Calculated properties

a-In–Ga–Zn–O with cation ratio In:Ga:Zn = 4:1:1, O atom (bonded to 2 In, 1 Ga and 1 Zn; 2.73 Å from the defect) at interstitial H (charge +1; as a hydroxyl; nearest metals Zn at 2.3 Å, Ga at 2.5 Å, In at 2.6 Å, In at 3.4 Å and In at 3.4 Å)
functional: r2SCAN
remark: not checked against measurements; a learned potential made the glass; includes a lasting rearrangement of the glass; without the cell's charged background, about 0.2 eV higher per unit of positive charge; with the core hole its sign may differ
initial-state oxygen 1s core-electron binding energy minus its mean value in the film without defects: 0.05 eV
initial-state O 1s core-level shift (CLS) from the same atom's binding energy in the pristine structure: -0.10 eV

amorphous In-Ga oxide (In:Ga = 1:2), O atom (bonded to 2 In and 1 Ga; 2.95 Å from the defect) at an O vacancy (charge 0; the missing O was bonded to 1 In and 2 Ga; nearest metals Ga at 1.5 Å, In at 1.5 Å, Ga at 2.5 Å, Ga at 3.3 Å and In at 3.4 Å)
functional: r2SCAN
remark: not checked against measurements; a learned potential made the glass; with the core hole its sign may differ
initial-state oxygen 1s core-electron binding energy minus its mean value in the film without defects: -0.40 eV
initial-state O 1s core-level shift (CLS) from the same atom's binding energy in the pristine structure: -0.10 eV

amorphous Ga-Zn oxide (Ga:Zn = 1:5), O atom (bonded to 1 Ga and 2 Zn; 3.36 Å from the defect) at interstitial H (charge -1; as H on metal; nearest metals Zn at 1.7 Å, Zn at 1.8 Å, Zn at 2.9 Å, Zn at 3.0 Å and Ga at 3.1 Å)
functional: r2SCAN
remark: not checked against measurements; a learned potential made the glass; usually not the lowest form at this charge; without the cell's charged background, about 0.2 eV higher per unit of positive charge; with the core hole its sign may differ
initial-state oxygen 1s core-electron binding energy minus its mean value in the film without defects: -0.05 eV
initial-state O 1s core-level shift (CLS) from the same atom's binding energy in the pristine structure: -0.12 eV

a-GaZnO (Ga:Zn = 5:1), O atom (neighbours Ga at 1.90 Å (which has 4 O), Ga at 1.94 Å (4 O), Zn at 2.00 Å (4 O), Zn at 2.22 Å (4 O); 2.38 Å from the defect) at an O vacancy with one H 2.4 Å away (charge -1; as H on metal; the missing O was bonded to 3 Ga; the metals nearest to the vacant site are Ga at 1.5 Å, Ga at 1.7 Å, Ga at 2.1 Å, Ga at 3.1 Å and Zn at 3.4 Å)
functional: r2SCAN
remark: not checked against measurements; a learned potential made the glass; metals trap two of the electrons; without the cell's charged background, about 0.2 eV higher per unit of positive charge; with the core hole its sign may differ
initial-state oxygen 1s core-electron binding energy minus its mean value in the film without defects: -0.27 eV
initial-state O 1s core-level shift (CLS) from the same atom's binding energy in the pristine structure: -0.47 eV

a-In–Ga–Zn–O with cation ratio In:Ga:Zn = 1:4:1, O atom (bonded to 1 In, 1 Ga and 1 Zn; 2.91 Å from the defect) at an O vacancy holding one H (charge -1; as H on metal; the missing O was bonded to 3 Ga; nearest metals Ga at 1.7 Å, Ga at 1.7 Å, Ga at 1.7 Å, Ga at 3.5 Å and Ga at 3.7 Å)
functional: r2SCAN
remark: not checked against measurements; a learned potential made the glass; metals trap two of the electrons, and in HSE06 such forms are almost never as stable as charge +1; without the cell's charged background, about 0.2 eV higher per unit of positive charge; with the core hole its sign may differ
initial-state oxygen 1s core-electron binding energy minus its mean value in the film without defects: -1.15 eV
initial-state O 1s core-level shift (CLS) from the same atom's binding energy in the pristine structure: -0.05 eV

a-In–Ga–Zn–O with cation ratio In:Ga:Zn = 1:2:1, O atom (bonded to 1 In and 2 Ga; 2.31 Å from the defect) at an O vacancy holding one H (charge -1; as H on metal; the missing O was bonded to 1 In and 2 Ga; nearest metals Ga at 1.9 Å, In at 2.0 Å, Ga at 2.5 Å, Zn at 2.7 Å and In at 3.1 Å)
functional: r2SCAN
remark: not checked against measurements; a learned potential made the glass; metals trap two of the electrons, and in HSE06 such forms are almost never as stable as charge +1; includes a lasting rearrangement of the glass; without the cell's charged background, about 0.2 eV higher per unit of positive charge; with the core hole its sign may differ
initial-state oxygen 1s core-electron binding energy minus its mean value in the film without defects: 0.13 eV
initial-state O 1s core-level shift (CLS) from the same atom's binding energy in the pristine structure: 0.05 eV

a-GaZnO (Ga:Zn = 2:1), O atom (bonded to 3 Ga; 3.26 Å from the defect) at an O vacancy (charge +2; the missing O was bonded to 2 Ga and 1 Zn; nearest metals Ga at 1.9 Å, Ga at 2.1 Å, Zn at 2.5 Å, Ga at 3.4 Å and Ga at 3.5 Å)
functional: r2SCAN
remark: not checked against measurements; a learned potential made the glass; without the cell's charged background, about 0.2 eV higher per unit of positive charge; with the core hole its sign may differ
initial-state oxygen 1s core-electron binding energy minus its mean value in the film without defects: 0.71 eV
initial-state O 1s core-level shift (CLS) from the same atom's binding energy in the pristine structure: -0.03 eV

a-InZnO (In:Zn = 1:5), O atom (bonded to 1 In and 3 Zn; 3.30 Å from the defect) at interstitial H (charge -1; as H on metal; nearest metals In at 1.8 Å, Zn at 2.7 Å, In at 2.8 Å, Zn at 2.9 Å and Zn at 2.9 Å)
functional: r2SCAN
remark: not checked against measurements; a learned potential made the glass; usually not the lowest form at this charge; includes a lasting rearrangement of the glass; without the cell's charged background, about 0.2 eV higher per unit of positive charge; with the core hole its sign may differ
initial-state oxygen 1s core-electron binding energy minus its mean value in the film without defects: 0.07 eV
initial-state O 1s core-level shift (CLS) from the same atom's binding energy in the pristine structure: -0.04 eV